Calculated properties

Within PBEsol, Sr2Ag2SiGe in P4mm, no. 99 is found to have a density of states within about 0.2 eV of the Fermi level of 0.566 states/eV per atom, a shear modulus (Hill average) of 26.32 GPa, a Young's modulus (Hill average) of 67.13 GPa, an elastic constant C11 of 94.26 GPa, an elastic constant C12 of 22.81 GPa and an elastic constant C13 of 38.15 GPa. ordered Zr0.25Ti0.75Si in Cm, no. 8 (-1% uniaxial strain along [100]) was studied in MACE-MPA-0 (machine-learned potential), where its lowest optical phonon at the zone centre (negative if imaginary) equals 121.1 cm⁻¹. Within HSE06, In2BiSe in R-3m, no. 166 (on the lattice of In2BiTe) (remark: without LO-TO splitting) is found to have a top optical phonon of 96 cm⁻¹. Within optB88-vdW, MgCdMo2N4 in P-3m1, no. 164 is found to have a density of states within about 0.2 eV of the Fermi level of 0.077 states/eV per atom. MnCoNi4 in Pmm2 was studied in r2SCAN, where its volume equals 11.1 Å³ per atom. Within r2SCAN, Ti4ZnInO2 in P-6m2 is found to have a density of 6.175 g/cm³, a mean distance to the nearest neighbour of 2.290 Å, a lattice constant a of 3.016 Å, a lattice constant c of 13.78 Å and a mean distance from the O site to its 6 nearest neighbours of 2.107 Å. SrPdO3 in C2/m, no. 12 (-1% biaxial strain in the (010) plane) was studied in PBEsol, where its lowest optical phonon at the zone centre (negative if imaginary) equals 78.82 cm⁻¹, its mean electronic relative permittivity equals 5.895 and its long-wavelength refractive index (mean over directions) equals 2.428. Within PET-OMAD-S (machine-learned potential), YAl2GaN4 in Pmm2, no. 25 is found to have a volume of 12.3 Å³ per atom. K3Ag3Sb2 in R-3m was studied in PET-MAD-S 1.6 (machine-learned potential), where its bulk modulus equals 20 GPa. Ca2HgPb in Fm-3m, no. 225 was studied in LDA, where its volume equals 25.8 Å³ per atom. LuY3Ag2 in P4/mmm was studied in rSCAN, where its volume equals 26.3 Å³ per atom. Within SCAN+rVV10, Y2CuAu in Fm-3m, no. 225 is found to have an energy of formation of -0.74 eV per atom. Rb5HBr3F in Cm, no. 8 was studied in SevenNet-l3i5 (machine-learned potential), where its shear modulus (Hill average) equals 6.72 GPa, its Young's modulus (Hill average) equals 17.13 GPa, its Poisson's ratio (Hill average) equals 0.275, its longitudinal speed of sound in a polycrystal equals 2.678 km/s, its transverse speed of sound in a polycrystal equals 1.491 km/s and its elastic Debye temperature equals 147.3 K. Within r2SCAN, MgHf3N in Pm-3m, no. 221 is found to have a density of states within about 0.2 eV of the Fermi level of 0.522 states/eV per atom, a Drude plasma energy (mean over directions) of 4.152 eV and a resistivity times mean free path, ρλ (mean over directions) of 13.48 10⁻¹⁶ Ω m². Within r2SCAN, ZnSn2 in Fm-3m, no. 225 is found to have a lattice constant a of 6.686 Å, a density of 6.728 g/cm³ and a mean distance to the nearest neighbour of 2.895 Å. Within optB88-vdW, SrCaCo4Ge4 in Cmmm, no. 65 (remark: doubtful: it includes the strain energy of another functional's geometry) is found to have an energy of formation of -0.48 eV per atom. Sb4Se3 in R-3m, no. 166 (+2% uniaxial strain along [1-100], other dimensions held) was studied in optPBE-vdW, where its lowest optical phonon at the zone centre (negative if imaginary) equals 21.76 cm⁻¹. NiSiS3 in C2/m was studied in EV93, where its mean electron mass equals 0.84 electron masses. Sr2Ca2SbBiO in I4mm (-1% uniaxial strain along [001]) was studied in MACE-MPA-0 (machine-learned potential), where its volume equals 28.7 Å³ per atom. Within r²SCAN+SOC, CsTlI2 in R3m, no. 160 is found to have an energy of formation of -1.31 eV per atom. KGaAsH in P3m1, no. 156 was studied in r2SCAN, where its volume equals 21.2 Å³ per atom. Within r2SCAN, NiAuBi2 in P-3m1, no. 164 is found to have a density of states within about 0.2 eV of the Fermi level of 0.458 states/eV per atom. AgCu8 in I4/mmm (+0.8% biaxial strain in the (001) plane) was studied in EAM (force field) (remark: without LO-TO splitting), where its top optical phonon equals 257 cm⁻¹. Within WC, Ru3AlNi2 in P3m1, no. 156 is found to have a density of states within about 0.2 eV of the Fermi level of 0.824 states/eV per atom.